We ran r2SCAN+rVV10 on a substitutional sulfur impurity at the oxygen site in AgNCO (space group P2_1/m) (on 1 of 8 sublattice sites) and found that its energy of substitution is 0.88 eV.
When Ag substituting for Zn (site 6 of 6) in CdZn3S2Te2 (space group Cm) (1 in 12) is calculated with MACE-MPA-0+D3(BJ) (machine-learned potential), the energy of substitution is 0.91 eV.
We ran GGA-PBEsol on Pb substituting for Bi (site 1 of 2) in CaBi2RuO6 (space group R3) (1 in 6) and found that its energy of substitution is -0.07 eV.
We ran HSE on a substitutional niobium impurity at the vanadium site in V4Al5 (space group I4/mmm) (on 1 of 12 sublattice sites) and found that its energy of substitution is -0.17 eV.
When Zr substituting for Pt in PtS (space group P42/mmc) (1 in 16) is calculated with SOGGA, the energy of substitution is -1.11 eV.
We ran GGA-PBEsol on a substitutional manganese impurity at the cobalt site in dicobalt boride (space group I4/mcm) (on 1 of 16 sublattice sites) and found that its energy of substitution is -0.17 eV.
When a substitutional niobium impurity at the hafnium site (next to 3 S and 3 Se) in Hf4S4SeTe3 (space group P3m1) (on 1 of 12 sublattice sites) is calculated with rev-vdW-DF2 (remark: doubtful: it includes the strain energy of another functional's geometry), the energy of substitution is 2.26 eV.
We ran PET-OMat-S (machine-learned potential) on a substitutional gadolinium impurity at the yttrium site (6-fold site) in Y3InN2 (space group P6_3/mmc) (on 1 of 18 sublattice sites) and found that its energy of substitution is 0.24 eV.